{"formula": "CaLa₂Ir", "sg": "R3̄m", "xc": "DFT-r2SCAN", "modulus of the lanthanum nuclear quadrupole coupling e²Qq/h [MHz]": 0.813, "highest nuclear quadrupole resonance frequency of lanthanum [MHz]": 0.174, "EFG tensor eigenvalue Vzz for Ir [×10²¹ V/m²]": -3.23, "asymmetry parameter η of the Ir EFG tensor": 0.00, "modulus of the iridium nuclear quadrupole coupling e²Qq/h [MHz]": 63.8, "highest nuclear quadrupole resonance frequency of iridium [MHz]": 31.9}